Simulation summary

1. NbO6ScSr2 in #225: LAK mh* (harmonic average over directions) 1.328 m_e
2. HfPtS4 in P2/m: r2SCAN+rVV10 mh* (harmonic average over directions) 0.660 m_e
3. AsAuO6Sr2 in #12, (010) biaxial strain, ε = +1.5%: mBJ mh* (harmonic average over directions) 3.500 m_e
4. PdO2F2 in P-1: MS1 (remark: doubtful) mh* (harmonic average over directions) 4.285 m_e